DFT results

At the MACE-MPA-0 (machine-learned potential) level, Bi2RuAlO6 in C2/m (remark: without LO-TO splitting) shows a highest-frequency Γ mode without LO–TO splitting of 625 cm^-1. At the PBE level, MgCdZn2O4 in Amm2 (+1% uniaxial strain along [100]) shows an atomic volume of 14.0 A^3/atom. At the r²SCAN level, Li2PNO2 in Cmc21 (+2% biaxial strain in the (010) plane) shows a wavenumber of the lowest-lying optical phonon at the Brillouin zone centre (negative if imaginary) of 197.2 cm^-1, an ε∞ (isotropic average) of 2.836 and a long-wavelength refractive index n∞ averaged over polarisation directions of 1.684. According to PBE, Ca3Mg in #225 (remark: without LO-TO splitting) has a highest-frequency Γ mode without LO–TO splitting of 179 cm^-1. At the PET-MAD-S 1.6 (machine-learned potential) level, α-bismuth (+4.5% shear strain between [1-100] and [0001]) (remark: doubtful: it relaxed to a cell whose proportions differ from the given one's by over 8%) shows an E_strain of 2.051 meV/atom and a shear stress component of 0.393 GPa. According to LDA, a sheet of Pt3SSe5 (remark: doubtful) has an IP of 5.87 eV. According to PBEsol, zinc-blende ZnS in F-43m (+2% uniaxial strain along [111], other dimensions held) has an E_strain of 3.074 meV/atom and a uniaxial stress σ (positive in tension) of 2.794 GPa. According to PBEsol, SbBN2 in #160 has a calculated density of 6.372 g cm⁻³, an avg. NN distance rNN of 1.725 Å, a lattice parameter a of 2.879 Å, a cell parameter along the c axis of 17.49 Å and a ⟨dNN⟩ (Sb site, 4-fold coordination) of 2.240 Å.